First-principles data

According to LAK on r²SCAN geometries, a Zn atom (bonded to 4 O; 2.28 Å from the defect) at interstitial H (charge -1; as a hydroxyl; nearest metals Zn at 2.3 Å, In at 2.5 Å, In at 2.6 Å, In at 2.7 Å and In at 2.9 Å) in amorphous InGaZnO4 (cooled at 270 K/ps) (remark: such values missed their lab check; a learned potential made the glass; metals trap two of the electrons, and in HSE06 such forms are almost never as stable as charge +1) has a zinc-67 quadrupolar coupling C_Q of 28.3 MHz.
According to ωB97M-V//r²SCAN+rVV10, the reaction F* + HfCl4 → Cl* + HfFCl3 on non-crystalline SiO$_2$ with an areal fluorine density of 4.1 atoms nm⁻² (1.45 nm² cell) (remark: r2SCAN+rVV10 missed its lab check on barriers; an unconfirmed saddle; one patch of a glass that a learned potential made; the slab has a lower form) has an energy barrier with respect to the adsorbed state of 0.92 eV and an apparent activation energy relative to the separated reactants of 0.26 eV.